First-principles data

Al$_{3}$In$_{2}$P$_{3}$As$_{2}$ [No. 160], ε$_{biax}$ = +2.4% in the (0001) plane
functional: PBEsol
electron band mass: 0.10 m₀

ScIn2GaN4 [Cm], -1% biaxial strain in the (001) plane
functional: PBEsol
electron band mass: 0.14 m₀